| Formula | Space group | System | Theory | Remark | Result | expt. |
|---|---|---|---|---|---|---|
| NbRhGe | F-43m | +1% [110] uniaxial strain | GGA-PBEsol | doubtful | mean electronic relative permittivity 22.80; long-wavelength refractive index (mean over directions) 4.775 | - |
| RbCdF2Br | P4mm | - | r2SCAN+D4 | - | mean electronic relative permittivity 2.521; long-wavelength refractive index (mean over directions) 1.588; birefringence (extraordinary less ordinary index) 0.065 | - |
| Cs2KInBrCl3 | Pm | - | r²SCAN | - | mean electronic relative permittivity 2.806; long-wavelength refractive index (mean over directions) 1.675 | - |
| Na2YInI6 | R3 | - | r²SCAN | - | mean electronic relative permittivity 4.022; long-wavelength refractive index (mean over directions) 2.006 | - |
| ScSb3S6 | R-3 | - | r²SCAN | - | mean electronic relative permittivity 8.591; long-wavelength refractive index (mean over directions) 2.931 | - |
| RbIBr | C2/m | - | r2SCAN+D3(BJ) | - | mean electronic relative permittivity 3.283; long-wavelength refractive index (mean over directions) 1.812 | - |
| LiSr2AgO4 | P4/mmm | - | r2SCAN+D4 | doubtful | mean electronic relative permittivity 4.396; long-wavelength refractive index (mean over directions) 2.097 | - |
| GaAl4P5 | I-4 | biaxial ε_∥ = +1%, (110) plane | r2SCAN+D3(BJ) | - | mean electronic relative permittivity 7.730; long-wavelength refractive index (mean over directions) 2.780 | - |
| Na2Ge2O5 | C2/m | on the lattice of Na2Ti2O5 | r2SCAN+D3(BJ)-ATM | - | mean electronic relative permittivity 3.321; long-wavelength refractive index (mean over directions) 1.822 | - |
| MgAu2Se4 | I41/a | - | r²SCAN | doubtful | mean electronic relative permittivity 14.93; long-wavelength refractive index (mean over directions) 3.864 | - |
| Ag2B2SeTe3 | C2 | +3% biaxial strain in the (001) plane, other dimensions held | GGA-PBEsol | doubtful | mean electronic relative permittivity 11.41; long-wavelength refractive index (mean over directions) 3.378 | - |
| InScGaAl2N5 | Cm | - | GGA-PBEsol | - | mean electronic relative permittivity 6.011; long-wavelength refractive index (mean over directions) 2.452 | - |
| Mg3ZnGe2O8 | R-3m | - | HLE16 | - | mean electronic relative permittivity 3.054; long-wavelength refractive index (mean over directions) 1.748; birefringence (extraordinary less ordinary index) -0.025 | - |
| Rb4OBrI | I4mm | in the K4OBrI lattice | r2SCAN+D3(BJ)-ATM | doubtful | mean electronic relative permittivity 2.885; long-wavelength refractive index (mean over directions) 1.699 | - |
| TlIn4IBr4 | Imm2 | - | GGA-PBEsol | doubtful | mean electronic relative permittivity 7.281; long-wavelength refractive index (mean over directions) 2.698 | - |
| TiSnS4 | P3m1 | - | HLE16 | doubtful | mean electronic relative permittivity 10.70; long-wavelength refractive index (mean over directions) 3.271 | - |
| MgCd2HgSe4 | I-42m | - | GGA-PBEsol | doubtful | mean electronic relative permittivity 7.934; mean lattice thermal conductivity at 300 K 2.113 W/(m K); lattice thermal conductivity across the c axis at 300 K 2.159 W/(m K); mean lattice thermal conductivity at 300 K with a single isotope of each element 2.126 W/(m K) | - |
| Cd5S3SeTe | Imm2 | - | r2SCAN+D3(BJ) | doubtful | mean electronic relative permittivity 6.237; long-wavelength refractive index (mean over directions) 2.497 | - |
| CdZn4S4Se | R3m | - | GGA-PBEsol | doubtful | mean electronic relative permittivity 6.561; mean lattice thermal conductivity at 300 K 5.739 W/(m K); lattice thermal conductivity across the c axis at 300 K 7.030 W/(m K); lattice thermal conductivity along the c axis at 300 K 3.158 W/(m K); mean lattice thermal conductivity at 300 K with a single isotope of each element 5.966 W/(m K); long-wavelength refractive index (mean over directions) 2.562 | - |
| MgHfIrGa | F-43m | - | GGA-PBEsol | doubtful | mean electronic relative permittivity 18.85; long-wavelength refractive index (mean over directions) 4.342 | - |
| Cs3Ag2Cl2Br3 | I4/mmm | -1% uniaxial strain along [110] | GGA-PBEsol | - | mean electronic relative permittivity 3.243; long-wavelength refractive index (mean over directions) 1.801 | - |
| Y2ScInN4 | Cmmm | - | GGA-PBEsol | doubtful | mean electronic relative permittivity 10.36; long-wavelength refractive index (mean over directions) 3.218 | - |
| CsInW2O8 | P-3m1 | - | SG4 | - | mean electronic relative permittivity 2.780; long-wavelength refractive index (mean over directions) 1.667; birefringence (extraordinary less ordinary index) -0.042 | - |
| barium titanate | Amm2 | strained +1.5% in shear between [010] and [001] | LDA+U | - | mean electronic relative permittivity 5.493; long-wavelength refractive index (mean over directions) 2.344 | unstrained BaTiO3 (P4mm): electronic permittivity 5.8 (square of refractive index); unstrained BaTiO3 (orthorhombic, Amm2): refractive index 2.395 (at 589 nm, least principal value) |